Simulation summary

At the GGA-PBEsol level, Ca2La4Pd5Pt in I4/mmm shows a formation energy of -0.74 eV per atom.
According to LAK, TiNb2CN2 in Amm2 (remark: doubtful: it includes the strain energy of another functional's geometry) has a formation energy of -0.94 eV per atom.